Computed values

## an N dangling bond (backed by two Si and one Ga) with added H near the interface of Si3N4 on the polar faces of Al0.25Ga0.75N, 1.3 Å into the amorphous Si3N4 from interface 1, the metal face, (0001), of Al0.25Ga0.75N against Si3N4
r2SCAN results
remark: one site in one model; shallow levels aren't counted; a lower structure may be missing; a form with H as a separate proton is probably lower
stable charge state q for E$_F$ anywhere in the Al$_{0.25}$Ga$_{0.75}$N band gap: 0.00 e